First-principles data

HfWVN3 (Imm2) / DFT (PBEsol) / formation energy: -1.0 eV/atom
hexagonal FeGa (P6/mmm) / r2SCAN+rVV10 / formation energy: -0.1 eV/atom
PdNi2Al3 (P4/mmm) / hybrid DFT (HSE06) / formation energy: -0.8 eV/atom
cubic Ir4N (Pm-3m) / mBEEF / formation energy: 1.0 eV/atom
tetragonal W2Mo2Si7Ge (I4mm) / AM05 / formation energy: -0.5 eV/atom
hexagonal Ga2C (P6_3/mmc) / TM / formation energy: 0.4 eV/atom
tetragonal Cs4NaLi3Se4 (I-42m) / DFT-LDA / formation energy: -1.4 eV/atom
monoclinic K4H2ClBr (P2/m) / PBEsol+D3 / formation energy: -1.2 eV/atom